DFT results

crystal, system, method, remark, result
an adlayer of atomic Si on Si-terminated C49-TiSi2(021) (axes a < c < b), 1.36 nm² cell, optB88-vdW//rev-vdW-DF2, not checked against measurements; at best metastable in rev-vdW-DF2, "E_f per adsorbate at 14.7 nm⁻² (average, referenced to SiH4(g) and H2(g)) -0.07 eV; E_f per adsorbate at 18.4 nm⁻² (average, referenced to SiH4(g) and H2(g)) 0.12 eV"
an adlayer of CHC on Mo(110), 1.12 nm² cell, optB88-vdW//rev-vdW-DF2, -, "E_f per adsorbate at 6.2 nm⁻² (average, referenced to CH4(g) and H2(g)) 1.46 eV; E_f per adsorbate at 7.1 nm⁻² (average, referenced to CH4(g) and H2(g)) 1.56 eV"
atomic Br adlayer on the Mo/Si-terminated (110) surface of tetragonal MoSi2, slab area 1.25 × 10⁻¹⁴ cm² per cell, RPBE//rev-vdW-DF2, not checked against measurements; the surface itself rearranges, "average formation energy per adsorbate at a coverage of 8.8 nm⁻², relative to gas-phase Br2 -1.00 eV; average formation energy per adsorbate at a coverage of 9.6 nm⁻², relative to gas-phase Br2 -0.92 eV; average formation energy per adsorbate at a coverage of 10.4 nm⁻², relative to gas-phase Br2 -0.74 eV"